DFT results

With BEEF-vdW, we obtain for a neutral As antisite on the P site (As_P) in orthorhombic ordered InP₀.₂₅As₀.₇₅ in Pmn2₁, orthorhombic (32-atom cell) a calculated gap between filled and empty levels of 0.000 eV. With BEEF-vdW, we obtain for a neutral Ir-on-Ta antisite (site 2 of 2) in Ta4Ir5Zn in P4/mmm (40-atom cell) a density of states within about 0.4 eV of the Fermi level of 0.686 states/eV per atom. Calculations on the (112̄0) surface of trigonal La₃N₂S in P3̄m1, trigonal (7.6 Å film) with r2SCAN+SOC yield a density of states within about 0.2 eV of the Fermi level of 0.491 states/eV per atom. Calculations on a neutral Ge antisite on the Cd site (Ge_Cd) in monoclinic Cu₂CdGeSe₄ (copper cadmium germanium selenide) in Pc, monoclinic (32-atom cell, from the pure elements) with PBEsol yield a formation energy of 1.39 eV. With r2SCAN, we obtain for a neutral vacancy on the Rh sublattice (V_Rh) in rhombohedral La₂Rh₃Au in R3̄m, rhombohedral (24-atom cell) a density of states within about 0.4 eV of the Fermi level of 0.631 states/eV per atom. With LDA, we obtain for a substitutional O impurity at the C site (O_C) (next to 3 Al and 3 Ti) in rhombohedral Al₄Ti₃C₆ in R3̄m, rhombohedral (16.7% O) (remark: doubtful: the average over energy may be far from the value at the Fermi level itself, and can even change the other way) a density of states within about 0.4 eV of the Fermi level of 0.308 states/eV per atom. Calculations on the (0 1 0) surface of monoclinic Au₂GaTe₃ in Cc, monoclinic (19.7 Å film) with r2SCAN yield a density of states within about 0.2 eV of the Fermi level of 0.447 states/eV per atom. With PET-OMAD-S (machine-learned potential), we obtain for the (112̄0) surface of rhombohedral ordered Cd₀.₈Zn₀.₂S₀.₂Te₀.₈ in R3m, rhombohedral (4.4 Å film) a surface energy of 0.22 J/m2. With vdW-DF3-opt1, we obtain for the (0 1 0) surface of orthorhombic CaPb₂Te₃ in Immm, orthorhombic (6.4 Å film) an ionization potential of 4.72 eV. Calculations on the (1 1 0) surface of tetragonal MgTi₄Rh₅ in P4/mmm, tetragonal (8.8 Å film) with r2SCAN+SOC (remark: doubtful: it includes the strain energy of another functional's geometry) yield a surface energy of 1.68 J/m2. Calculations on orthorhombic Rb₂TiSb₂ in Ibam, orthorhombic with HSE06 yield a volume of 41.1 Å³/atom. With r2SCAN, we obtain for Cu substituting for Mg in MgSc2SnO6 in R3 (1 in 4) a calculated widest gap near the Fermi level of 2.477 eV and a calculated gap between filled and empty levels of 0.000 eV. Calculations on a neutral Al vacancy in Cu2InAlO4 in Pmma (32-atom cell) with AM05 yield a net spin moment of the cell of 2.998 μB and a largest spin moment on one atom of 0.314 μB. Calculations on the (1 0 0) surface of tetragonal CuInSn in P4/nmm, tetragonal (9.0 Å film) with r2SCAN (remark: doubtful) yield a density of states within about 0.2 eV of the Fermi level of 0.320 states/eV per atom. Calculations on the (1 1 0) surface of tetragonal Ru₃RhAl₄ in P4/mmm, tetragonal (6.3 Å film) with HSE06 (remark: doubtful: it includes the strain energy of another functional's geometry) yield a surface energy of 2.40 J/m2. With PET-OMAD-S (machine-learned potential), we obtain for the (010) surface of CuGeSiP3 in Cm (5.6 Å film) a surface energy of 0.91 J/m2. With r2SCAN, we obtain for As substituting for Te in Be3ZnTe4 in P-43m (1 in 32) a substitution energy of 1.25 eV. With PBEsol+SOC, we obtain for hexagonal URuSn in P6̄2m, hexagonal a magnetic moment of 0.37 μB/atom. With HSE06, we obtain for a neutral interstitial H atom (Hᵢ) in trigonal Ni₃Cu₂Al in P3̄, trigonal (36-atom cell) a density of states within about 0.4 eV of the Fermi level of 0.383 states/eV per atom. With HSE06, we obtain for a neutral Sc antisite on the Hf site (Sc_Hf) (next to 4 Ti and 8 Zr) in tetragonal ScHf₂Zr₄Ti in P4/mmm, tetragonal (32-atom cell) a density of states within about 0.4 eV of the Fermi level of 1.119 states/eV per atom. Calculations on a neutral Te antisite on the Zn site (Te_Zn) in trigonal ZnTe (zinc telluride) in P3̄m1, trigonal (36-atom cell, Zn-rich) with PET-MAD-S 1.6 (machine-learned potential) (remark: doubtful: it includes the strain energy of another functional's geometry) yield a formation energy of 3.99 eV. With optB88-vdW, we obtain for a neutral vacancy on the vanadium sublattice (v_V) (site 3 of 3) in monoclinic KV₅S₈ in C2/m, monoclinic (28-atom cell) a density of states within about 0.4 eV of the Fermi level of 0.677 states/eV per atom, a spin polarisation near the Fermi level of 51.27 %, a net spin moment of the cell of 13.15 μB and a largest spin moment on one atom of 1.670 μB. Calculations on the (101) surface of Ba2Zn in I4/mcm (11.0 Å film) with LDA yield a work function of 0.98 eV. With PBEsol, we obtain for triclinic Ag₃Hg₂In₃Te₂Se₆ in P1, triclinic a volume of 29.0 Å³/atom.